DFT results

When the gas-phase ion-pair formation e⁻ + Hf(MeCp)Me(OMe) → HfMe(OMe)⁺ + MeCp⁻ + e⁻ is calculated with ωB97M-V//ωB97X-D3(BJ) (remark: not checked against measurements), the thermochemical threshold E$_{th}$(0 K) is 9.03 eV.

When an O vacancy in amorphous In-Zn oxide (In:Zn = 1:3) (mean over 7 sites with 2 In + 2 Zn around the O site) is calculated with DFT-HSE06 (remark: a learned potential made the glass; not checked against measurements; the RPA puts such levels lower in energy; leaves out sites that trap nothing; some of its traps are shallow in r2SCAN, and may ionise in a larger cell), the (2+/0) thermodynamic transition level below the conduction band edge is -0.19 eV and the trap depth of ε(+2/0) below the CBM, no hop between the two charge states is -0.12 eV.

When cadmium at the aluminum position in alpha-alumina (total magnetization (μB): 2 for q = +1, 1 for q = 0) is calculated with HISS + one-dimensional multiphonon theory with HSE06 coupling (remark: such values missed their lab check badly, and real capture can be far faster), the direct NMP hole capture cross section, 300 K, charge state 0 is 6.1e-15 cm².

We ran BEEF-vdW on rev-vdW-DF2 geometries on an ordered monolayer of the sulfonic acid C6H6O3S (R-SO3H → RSO3* + H*, R = phenyl, H* on a surface anion) on bare (101)-oriented anatase TiO$_{2}$ substrate (surface density 2.58 molecules per nm², 1 in each cell) (remark: this kind of calculation missed its lab check; such changes were mostly too negative) and found that its ΔΦ (vacuum level shift, no band bending) is -1.40 eV.

When rutile-type TiO$_{2}$ with 1 Al on the Ti sublattice and 1 F on the O sublattice per 8-formula-unit cell (pseudomorphic (110) film on MoO$_{2}$, lowest-energy arrangement identified, space group P1, parent rutile axes, a ≤ b) is calculated with DFT (LDA) (remark: the same calculation in PBEsol on the r2SCAN+rVV10 structure missed its lab check), the aa component of the electronic dielectric tensor is 5.81, the ion-clamped dielectric constant along b is 5.76 and the optical dielectric constant along the c axis is 7.17.

When an O atom (bonded to 3 Ga; 3.04 Å from the defect) at an O vacancy holding one H (charge +1; as H on metal; the missing O was bonded to 3 Ga; nearest metals Ga at 1.8 Å, Ga at 1.8 Å, Ga at 2.6 Å, Ga at 3.1 Å and Ga at 3.4 Å) in a-Ga$_{2}$O$_{3}$ is calculated with DFT-r2SCAN (remark: not checked against measurements; a learned potential made the glass; without the cell's charged background, about 0.2 eV higher per unit of positive charge; with the core hole its sign may differ), the O 1s XPS binding energy shift (initial-state approximation) referenced to the mean of all O sites in the defect-free film is 0.80 eV and the initial-state O 1s core-level binding energy shift relative to the same atom in the defect-free structure is 0.06 eV.

We ran r²SCAN+rVV10//rev-vdW-DF2 on solid Ga(C4H10NO)(Me)2 (C4H10NO has SMILES CNCCC[O-]) (P21 molecular crystal, primitive cell of 2 formula units) (remark: the same calculation in rev-vdW-DF2 missed its lab check on differences between like compounds; melting and decomposition are ignored) and found that its log₁₀(P$_{sat}$/Pa) at 25 °C is -4.1, its log₁₀(P$_{sat}$/Pa) at 100 °C is 0.0, its log₁₀(P$_{sat}$/Pa) at 150 °C is 1.9, its log₁₀(P$_{sat}$/Pa) at 200 °C is 3.4 and its sublimation temperature at 1 Torr vapor pressure is 430 K.

When nitrogen at the oxygen position in C-type yttrium oxide (minimum-energy configuration at every charge state) is calculated with DFT-HSE06 (remark: the supercell may bias an open shell's anisotropy; not checked against measurements), the thermodynamic transition level ε(0/-1) relative to the valence band maximum at a hydrostatic volumetric strain of -1.5% is 2.456 eV, the thermodynamic transition level ε(0/-1) relative to the valence band maximum at a hydrostatic volumetric strain of +1.5% is 2.424 eV, the (0/-1) transition level above the valence band maximum under -2% biaxial (001) in-plane strain, for the lowest-energy orientation is 2.472 eV, the (0/-1) transition level above the valence band maximum under +2% biaxial (001) in-plane strain, for the lowest-energy orientation is 2.373 eV, the defect level E(0/-1) − E$_{v}$ in the most stable orientation, uniaxially stressed along [110] to -1% strain is 2.444 eV and the defect level E(0/-1) − E$_{v}$ in the most stable orientation, uniaxially stressed along [110] to +1% strain is 2.436 eV.